vanadium dioxide (VO2) (P-3m1), (0001) surface plane; r2SCAN meta-GGA; E_vac − EF: 6.70 eV; vs experimental value: VO2 (P21/c): work function = 4.81 eV
zinc-blende BePo (F-43m); r2SCAN meta-GGA; formation energy: -0.13 eV atom⁻¹
zinc cyanamide (ZnCN2) (I-42d); a fit to the RPA's screening (on r2SCAN's bands); inverse screening radius: 1.33 Å⁻¹
aluminum arsenide (AlAs) (P42/mnm), (110) surface plane; r2SCAN+rVV10; surface energy per unit area: 0.90 J/m2
O6SnTiW (P21/c); r2SCAN meta-GGA; magnetization M: 0.00 Bohr magnetons per atom
Cs2Te3Zr (Cmcm); r2SCAN meta-GGA; density ρ: 4.46 g/cm^3; formation energy ΔEcp relative to the most competing phases: -37 meV per atom; energy of cohesion: 3.60 eV atom⁻¹
Sb2Se6Zn3 (I-43m); r2SCAN meta-GGA; B0: 25 GPa
BCuO2 (I-4m2), temperature: 300, grain: 20; r2SCAN+U; κL along c at 300 K (r2SCAN+U, phonon BTE): 53.76 W m⁻¹ K⁻¹
CHf2N4 (P-3m1); r2SCAN, without spin-orbit coupling, over all directions; CBM effective mass: 0.90 mₑ
magnesium bismuthate (Bi2MgO6) (P42/mnm), (100) surface plane; r2SCAN meta-GGA; surface energy per unit area: 1.15 J/m2
In2MgN22P12 (Pm); r2SCAN meta-GGA; phonon mean free path at 50% cumulative lattice thermal conductivity at 300 K (BTE, r2SCAN): 23.4 nm; direction-averaged phonon thermal conductivity of the isotopically pure crystal at 300 K from the Boltzmann transport equation with r2SCAN: 9.48 W m⁻¹ K⁻¹; r2SCAN BTE 4ph share of heat-carrying phonon scattering at T = 300 K: 8.1 %
Li4WO5 (P-1); r2SCAN+U with the gap of HSE06, with independent particles; film extinction coefficient at 193 nm: 1.34; film refractive index at 193 nm: 2.43
As3S4Si3W2 (P-6); r2SCAN+D4; formation energy: -0.50 eV atom⁻¹
FFeHO (R3m), temperature: 300; Boltzmann equation in r2SCAN+rVV10 (remark: without scattering by spins); Tr(κL)/3 at 300 K from DFT (r2SCAN) and the Boltzmann transport equation: 4.40 W m⁻¹ K⁻¹; lattice thermal conductivity along the least conductive direction at 300 K (dispersion-corrected r2SCAN): 3.97 W m⁻¹ K⁻¹; lattice thermal conductivity anisotropy ratio κ_max/κ_min at 300 K (BTE, r2SCAN): 1.17
mercury sulfide (HgS) (C2/c); HSE06 hybrid DFT; computed minimum direct band gap: 2.56 eV; vs experimental value: HgS (red HgS, P3121): band gap = 2.1 eV
LaSSe (P21/c); HSE06 hybrid DFT; Λ at κ_cum/κL = 0.5 (HSE06 phonon BTE, 300 K): 16.5 nm; four-phonon scattering rate normalized to the total rate for heat-carrying phonons at 300 K (BTE at the HSE06 level): 5.2 %
CsSbTe4 (P21/m); r2SCAN+rVV10; density ρ: 5.71 g/cm^3; formation energy ΔEcp relative to the most competing phases: 13 meV per atom; energy of cohesion: 2.69 eV atom⁻¹; DOS(EF): 0.03 per eV per atom
AlCu3Ge4Li7 (P-43m); r2SCAN+rVV10; optical transmission window width above the lowest-energy plasmon: 0.00 eV; hyperbolic bandwidth: 0.00 eV; C*: 26; perceptual lightness L*: 51; color coordinate a*: 18; b* value: -19
MoNd2O6 (C2/c); r2SCAN meta-GGA; modulus of rigidity (G): 53 GPa; Young's modulus: 137 GPa
MgGaON (Pca21); r2SCANh; computed bandgap: 3.38 eV
AlNZr3 (Cmcm); r2SCAN meta-GGA; magnetization M: 0.00 Bohr magnetons per atom
B7BeMn2 (Pm); r2SCAN meta-GGA; maximum local moment m_max: 0.83 μB; Js: 0.00 T; magnitude of the spin polarization at the Fermi level: 0.00 %; lowest energy among non-FM spin configurations, referenced to FM: -5.4 meV per magnetic atom
B4LaW (P6/mmm); r2SCAN meta-GGA; B0: 216 GPa
Al3BeF13LiNO2 (R3m); the Bethe-Salpeter equation for an X-ray absorption spectrum (on r2SCAN's bands); Bethe–Salpeter N 1s photoabsorption cross section at the lowest-energy peak: 15.54 Mb